DFT results

polar orthorhombic (Pca21) HfO2 with Al on 6.25% of the cation sites and Nb on 6.25% of the cation sites, (001) film at 0% biaxial strain, one quasi-random Hf28Al2Nb2O64 cell, uniform polarization reversal with the polar and spacer layers swapping roles by DFT (r2SCAN) (remark: the same calculation in r2SCAN+rVV10 missed its lab check; real films switch at far lower fields) → intrinsic coercive field from the path's steepest slope (forward) 22.4 MV/cm, intrinsic coercive field from the path's steepest slope (backward) 20.2 MV/cm
luzonite Ga0.75Al0.25As, tungsten interstitial defect, an ordered alloy by hybrid DFT (HSE06) (remark: a lower state may be missing; spin-orbit coupling matters here, and is left out; less sure for a partly filled d or f shell; this method missed its lab check) → transition level above valence band (+2/+1) 0.48 eV, transition level below conduction band (+2/+1) 1.19 eV, transition level above valence band (+1/0) 0.95 eV, transition level below conduction band (+1/0) 0.72 eV
gaseous ScPhCl2⁺, doublet, rearranged, cation of: dichloro(phenyl)scandium by ωB97X-D3(BJ) → zero-point energy 2.530 eV
GaN, cadmium on the gallium site paired with a vacant gallium site, net spin 3 μB at charge -1 and 2 μB at charge -2 by DFT (r2SCAN) (remark: the spin is unsure; the pair isn't bound at some charges; such values missed their lab check) → emission width at 0 K (electron capture at charge -1) 0.31 eV, emission width at 0 K (hole capture at charge -2) 0.33 eV
monoclinic HfO2 (P21/c, #14), osmium on the hafnium site, charge -1, spin 1/2, about C1 symmetry, nucleus: Hf with 7 O at 2.05 to 2.23 Å, 3.16 Å from the atom with the most spin by DD-PBE0 on HSE06 geometries (remark: hardly checked against measurements for such a metal; the isotropic part lacks core polarization) → isotropic ¹⁷⁷Hf hyperfine coupling a 19.0 MHz, axial ¹⁷⁷Hf hyperfine coupling b (A∥ = a + 2b) 0.44 MHz
amorphous Ga-Zn oxide (Ga:Zn = 1:1), O atom (bonded to 2 Ga and 1 Zn; 3.37 Å from the defect) at interstitial H (charge +1; as a hydroxyl; nearest metals Zn at 2.3 Å, Ga at 2.6 Å, Ga at 2.6 Å, Zn at 2.6 Å and Zn at 2.7 Å) by LAK on r²SCAN geometries (remark: such values missed their lab check; a learned potential made the glass) → quadrupole coupling C_Q of ¹⁷O 4.13 MHz
monoclinic Ga2O3, germanium on the gallium site paired with magnesium on the gallium site, charge +1, spin 1/2, on the Ga site with 4 O at a mean 1.84 Å and the Ga site with 6 O at a mean 2.00 Å, about C1 symmetry, nucleus: O with 2 Ga at 1.90 Å and 1 Mg at 2.10 Å, with the most spin by r²SCAN on HSE06 geometries → quadrupole coupling eQVzz/h of ¹⁷O -5.56 MHz, net spin on the atom (in its Voronoi cell) 0.512 electrons
hydroxylated (001) surface of anatase TiO2 with 4.7 terminal OH groups per nm², C atom (bonded to H and 2 N; C-N 1.33 to 1.34 Å) of intact adsorbed 1,2,4-triazole, coverage 0.78 per nm² by PBEsol ΔSCF on r²SCAN+rVV10 geometries (remark: not checked against measurements; the real surface's full reconstruction is left out) → core-level C 1s binding-energy shift (relative to C bonded to H and 2 N in gaseous triazole, 1.32 and 1.36 Å from its heavy neighbours) -0.32 eV
pre-reactive complex for gas-phase ligand exchange between RhCl(CO)2 and GeH4 to form RhH(CO)2 and GeH3Cl, singlet by PW6B95-D3(BJ)//ωB97X-D3(BJ) (remark: not checked against measurements) → enthalpy at 298 K relative to the separated reactants -70.0 kJ/mol
t-PbZr0.5Ti0.5O3(001) (space group P4mm) between Co-terminated CoAl(001) electrodes in short circuit, 17 cation planes thick, ending in PbO, ordered alloy, CsCl-type CoAl strained to fit the film, abrupt single-domain model by r²SCAN+rVV10 (remark: this method missed its lab check; sensitive to spin; includes any change in the interface's bonding) → change in the electron barrier on polarization switching (pointing away from the electrode minus toward it) 0.71 eV, effective screening length 0.040 Å
YF3(010) with one added YF3 unit, reaction Y(CH3)* + 2 F* → YF2(CH3)(g) at the added Y atom (originally bonded to 6 F), 1.66 nm² cell by ωB97M-V//r²SCAN+rVV10 (remark: not checked against measurements) → desorption energy of the etch product 3.39 eV
a regular Si-O bond near the interface of SiO2 on the polar faces of 4H-SiC (model 3), 0.2 Å into the amorphous SiO2 from interface 1, the Si face, (0001), of 4H-SiC against SiO2, total charge 0, reaction: Si-O + H2 → Si-H + H-O by r²SCAN+rVV10 (remark: one path at one site in one model; not checked against measurements) → energy of the initial state relative to the neutral site alone and H2 in the gas -0.06 eV, energy of the transition state relative to the neutral site alone and H2 in the gas 2.01 eV, energy of the final state relative to the neutral site alone and H2 in the gas 0.18 eV